Calculations on FrAgSnCl2F4 [C2] (+0.8% isotropic strain within the (001) plane) with GGA-PBEsol yield an electron effective mass of 0.62 mₑ.

Calculations on Y4Ag4Se3STe4 [Pm] with HSE (remark: doubtful) yield an electron effective mass of 0.58 mₑ.

With r²SCAN, we obtain for Cs2PdIClBr2 [Pm] (remark: doubtful) an electron effective mass of 1.01 mₑ.

Calculations on C24H12Cl6 [P-1] with rVV10 yield an electron effective mass of 2.11 mₑ.

Calculations on antimony pentachloride [P6_3/mmc] with HSE06+D3 yield an electron effective mass of 0.54 mₑ.

With GGA-PBEsol, we obtain for Mg2SSe [P3m1] an electron effective mass of 0.22 mₑ.

With HSE06+D3, we obtain for bromoform (CHBr3) [P6_3] (under an applied pressure of 2 GPa) an electron effective mass of 1.05 mₑ.

With EV93, we obtain for NaScAsH [P6_3mc] (remark: doubtful) an electron effective mass of 1.24 mₑ.

Calculations on Pb3SnTe4 [C2/m] with r²SCAN (remark: doubtful) yield an electron effective mass of 0.15 mₑ.

Calculations on LiZnCl3 [Cmc2_1] with vdW-DF-C09 yield an electron effective mass of 0.47 mₑ.

Calculations on Ga2SeTe2 [Imm2] (uniaxial strain ε = +1.5% along [100]) with TASK (remark: doubtful) yield an electron effective mass of 0.22 mₑ.

With rVV10, we obtain for C18H10Cl2O2S2 [P-1] (under an applied pressure of 2 GPa) (remark: doubtful) an electron effective mass of 4.50 mₑ.